When the (11-20) facet of HfZrC2 (space group P-6m2, #187) (slab thickness = 6.7 Å) is calculated with PBEsol, the calculated energy band gap is 0.00 eV. We ran PBEsol on Sr2Ba2IrRhO8 (space group Amm2) and found that its calculated energy band gap is 0.00 eV.